compound	case	method	remark	result
the reaction Ti(N(CH3)2)Cl2* → Ti(N(CH3)2)Cl* + Cl* on Al-terminated Al3Ti(110)	-	rev-vdW-DF2	this method puts whole depositions too far uphill; the program warned about an electronic state	reaction energy (each species adsorbed separately) 0.38 eV
bond scission of adsorbed CH2C(CH)CH2 that gives CH2C(C)CH2* and H* on ruthenium (0001)	-	r2SCAN+rVV10//rev-vdW-DF2	not checked against measurements	reaction energy (each species adsorbed separately) -0.38 eV
bond scission of adsorbed CH3C(CH)N that gives CH2C(CH)N* and H* on molybdenum (111)	-	r2SCAN+rVV10//rev-vdW-DF2	not checked against measurements	reaction energy (each species adsorbed separately) -0.01 eV
step in which adsorbed CH2CHCO and adsorbed O react to give adsorbed CHCHCO and adsorbed OH on Co(0001)	-	optB88-vdW//rev-vdW-DF2	not checked against measurements	reaction energy (each species adsorbed separately) 0.21 eV
clean Cu(111)	reaction HfCp2Cl2 → C10H9Cl2Hf* + H* (by C-H scission; HfCp2Cl2 = dichlorobis(cyclopentadienyl)hafnium), 0.88 nm² cell	r2SCAN+rVV10	not checked against measurements	reaction energy (from the separated reactants to the adsorbed products) -0.90 eV
native copper oxide modeled as Cu2O(100) with 5.6 bridging OH nm⁻²	reaction AlMe2(OiPr) → AlMe(OiPr)* + Me* (AlMe2(OiPr) = isopropoxodimethylaluminium), 1.43 nm² cell	rev-vdW-DF2//r2SCAN+rVV10	not checked against measurements	reaction energy (from the separated reactants to the adsorbed products, with the surface annealed) -1.31 eV
the reaction cyclo[CCCH2CHCHCCHCH]* + O* → cyclo[CCCHCHCCHCHCH]* + OH* on Rh(111)	-	r2SCAN+rVV10//rev-vdW-DF2	not checked against measurements; the slab's lower magnetic state isn't used	reaction energy (each species adsorbed separately) -0.13 eV
elementary reaction Ta(CH3CH(CH2)CH3)Br4* → TaBr4* + CH3CH(CH2)CH3* on the Al termination of Al3Ta(110)	-	r2SCAN+rVV10//rev-vdW-DF2	this method puts whole depositions too far uphill	reaction energy (each species adsorbed separately) -0.92 eV
reaction RuCp2* → Ru(cyclo[CCHCHCHCH])(Cp)* + H* on Al-terminated RuAl(100)	-	optB88-vdW//rev-vdW-DF2	this method puts whole depositions too far uphill	reaction energy (each species adsorbed separately) -1.61 eV
2×1-reconstructed Si0.5Ge0.5(100) surface, one H per dimer atom	etch step (*Ge)2(*SiH)GeH + F2(g) → (*Ge)(*SiH)GeHF + *GeF (F2 breaking the Ge-Ge back bond), 1.22 nm² cell	rev-vdW-DF2//r2SCAN+rVV10	not checked against measurements; one random arrangement of the alloy	reaction energy (from the separated reactants to the product) -5.34 eV
NH2-terminated α-cristobalite SiO2(101) (4.9 NH2/nm²)	reaction aniline → NHPh* + H* (by N-H scission, opening one of the surface's Si-O bonds), 1.63 nm² cell	HSE06-D3(BJ)//r2SCAN+rVV10	not checked against measurements; the slab has a lower form; the surface is metastable, as it has a lower form	reaction energy (from the separated reactants to the adsorbed products) 0.73 eV
reaction MoO2Cl2* + SiCl3* → MoO2Cl* + SiCl4* on Si-terminated hexagonal MoSi2(10-11)	-	RPBE//rev-vdW-DF2	this method puts whole depositions too far uphill	reaction energy (each species adsorbed separately) -0.16 eV
clean Si(001)-(2×1) with rebonded SB steps	reaction SiHCl(g) → SiHCl* (addition to dangling bonds; the Si atom bridges the two sites) at the two atoms of the upper terrace's last dimer (bare Si and bare Si), 4.73 nm² cell	RPBE//r2SCAN+rVV10	not checked against measurements; the steps were kept buckled, though a level form with spins is lower in some methods	reaction energy (from the separated reactants to the product) -2.49 eV
bare noncrystalline HfO2	reaction MoO2Cl2 → MoO2Cl* + Cl* at a full inhibitor layer of (dimethylamino)trimethylsilane (bound by SiMe3(NMe2) → SiC3H9* + C2H6N*; 0.8 per nm²), 1.19 nm² cell	HSE06-D3(BJ)//r2SCAN+rVV10	not checked against measurements; one patch of a glass that a learned potential made	reaction energy (from the separated reactants to the adsorbed products) -1.71 eV
TiN(100) (clean surface)	reaction Mo(cht)(CO)3 → C10H7MoO3* + H* (by C-H scission, on the surface's metal atoms; Mo(cht)(CO)3 = tricarbonyl(cycloheptatriene)molybdenum) at a full inhibitor layer of butanal (bound by butanal → C4H7O* + ½ H2; 5.6 per nm²), 1.78 nm² cell	r2SCAN+rVV10	not checked against measurements; a product has no bond to the surface, and might desorb	reaction energy (from the separated reactants to the adsorbed products) 1.86 eV
the reaction AlH(CH3)2Cl* → AlH(CH3)2* + Cl* on Al/Sc-terminated Al3Sc(111)	-	optB88-vdW//rev-vdW-DF2	this method puts whole depositions too far uphill	reaction energy (each species adsorbed separately) -0.01 eV
surface reaction SiCl3OCH(CH3)2_ads → CH3CH(CH3)O_ads + SiCl3_ads on C54 TiSi2(111), Si termination	-	RPBE//rev-vdW-DF2	not checked against measurements	reaction energy (each species adsorbed separately) 0.11 eV
dissociation of MoO(HCl)(NH2)Cl2* into MoO(NH2)Cl2* and HCl* on Mo/N-terminated β-Mo2N(001)	-	r2SCAN+rVV10//rev-vdW-DF2	this method puts whole depositions too far uphill	reaction energy (each species adsorbed separately) -0.05 eV
step in which adsorbed N2H4 and adsorbed F react to give adsorbed NH2NH and adsorbed HF on W(110)	-	rev-vdW-DF2	not checked against measurements	reaction energy (each species adsorbed separately) 0.28 eV
the reaction CH2C(CH)CH2* → CH2C(C)CH2* + H* on N-terminated ε-TaN(10-11)	-	RPBE//rev-vdW-DF2	not checked against measurements	reaction energy (each species adsorbed separately) -0.29 eV
dissociation of adsorbed cyclo[CH(CH2CH3)CH2CH2CH2CH2] into cyclo[C(CH2CH3)CH2CH2CH2CH2]* and H* on Ir(111)	-	optB88-vdW//rev-vdW-DF2	not checked against measurements	reaction energy (each species adsorbed separately) 0.21 eV
amorphous Si3N4 with 4.3 NH2 and 4.3 NH per nm²	reaction N-H* + Hf(NMe2)4 → N-Hf(NMe2)3* + HNMe2 (Hf(NMe2)4 = tetrakis(dimethylamido)hafnium) at a full inhibitor layer of HCOOH (bound by HCOOH + NH2* → CHO2* + NH3; 4.3 per nm²), less one molecule per cell,, 1.16 nm² cell	r2SCAN+rVV10	not checked against measurements; its edge-sharing tetrahedra may be unusually reactive; one patch of a glass that a learned potential made; other bonds change too; the separated products may be too high; the slab has a lower form	reaction energy (from the separated reactants to the separated products) -1.84 eV
Nb(CH3)2(a) → Nb(CH3)(a) + CH3(a) at the Si-terminated NbSi2(10-12) surface	-	optB88-vdW//rev-vdW-DF2	this method puts whole depositions too far uphill; a bond is so stretched that an adsorbate may be little more than its pieces	reaction energy (each species adsorbed separately) -0.42 eV
Si2H6* -> SiH3SiH2* + H* on IrSi(011) with Si termination, in the b < a < c setting	-	optB88-vdW//rev-vdW-DF2	not checked against measurements; an adsorbate has partly split	reaction energy (each species adsorbed separately) -1.78 eV
clean Sb-terminated Si(001)-(2×1)	reaction Si (adatom) + Sb (top layer) → Si (top layer) + Sb (adatom) (an adatom's exchange into the top layer), 2.36 nm² cell	RPBE//r2SCAN+rVV10	not checked against measurements	reaction energy -0.40 eV; reaction energy (to the product, at the best site found) -0.51 eV
CH3CCH* → CH3CC* + H* step on ruthenium/silicon-terminated CsCl-type RuSi(110)	-	rev-vdW-DF2	not checked against measurements	reaction energy (each species adsorbed separately) 0.27 eV
amorphous Al2O3 with 7.2 OH/nm²	reaction O-H* + MoO2Cl2 → O-MoO2Cl* + HCl at a full inhibitor layer of 1,2,4-triazole (bound by triazole + OH* → C2H2N3* + H2O; 2.7 per nm²), 1.11 nm² cell	r2SCAN+rVV10	not checked against measurements; one patch of a glass that a learned potential made; the slab has a lower form	reaction energy (from the separated reactants to the adsorbed products) -0.64 eV; reaction energy (from the separated reactants to the separated products) -0.17 eV
the reaction SiF3I* → SiF2I* + F* on Si-terminated Mo3Si(110)	-	rev-vdW-DF2	not checked against measurements	reaction energy (each species adsorbed separately) -0.96 eV